| Formula | Symmetry | Case | Functional | Remark | Result |
|---|---|---|---|---|---|
| ruthenium monoaluminide | Pm-3m, no. 221 | sheared along [001] on the (110) plane with hydrostatic pressure held at 8 GPa, remaining stresses relaxed, stress and strain referenced to the hydrostatically compressed crystal | r2SCAN | not checked against measurements; run without spin, though a magnetic state lies lower at the highest stress; approximate; only a few wavevectors were tested | critical true stress σc (phonon instability occurs first) 20.2 GPa; γ_eng at first instability 18.5 % |
| gallium sesquioxide | C2/m, no. 12 | monoclinic β-gallia structure with a > c > b and β = 104°, tensile loading in the [10-1] direction, all other stresses zero | r2SCAN | not checked against measurements; approximate; only a few wavevectors were tested | critical true stress σc (elastic instability occurs first) 15.4 GPa; tensile engineering strain at first instability 9.9 % |
| moly disilicide | I4/mmm, no. 139 | C11b structure, uniaxial strain perpendicular to (100), in-plane lattice parameters fixed | r2SCAN | not checked against measurements; approximate; only a few wavevectors were tested | critical true stress σc (phonon instability occurs first) 42.3 GPa; tensile engineering strain at first instability 16.4 % |
| molybdenum | Im-3m, no. 229 | uniaxial deformation normal to the (100) planes, Poisson effect suppressed | r2SCAN | not checked against measurements; approximate; only a few wavevectors were tested | critical true stress σc (phonon instability occurs first) 38.8 GPa; tensile engineering strain at first instability 11.8 % |
| iridium | Fm-3m, no. 225 | sheared along [11-2] on the (111) plane with hydrostatic pressure held at 4 GPa, remaining stresses relaxed, stress and strain referenced to the hydrostatically compressed crystal | r2SCAN | not checked against measurements; approximate; only a few wavevectors were tested | critical true stress σc (phonon instability occurs first) 19.1 GPa; γ_eng at first instability 11.1 % |
| Rh | Fm-3m | under a constant hydrostatic pressure of 8 GPa, in tension along [111], other stresses relaxed, stress and strain counted from the hydrostatic state | r2SCAN | not checked against measurements; run without spin, though a magnetic state lies lower at the highest stress; approximate; only a few wavevectors were tested | critical true stress σc (phonon instability occurs first) 35.1 GPa; tensile engineering strain at first instability 9.4 % |